Computed values

Task: estimate the r2SCAN with HSE06 band edges result for Nd on Ca's site in Ca3AlP3 (space group Pnma) (site 4c at 0.07 0.25 0.1, in the growth that favours it most).
Answer: defect formation energy with EF halfway between the VBM and CBM 0.02 eV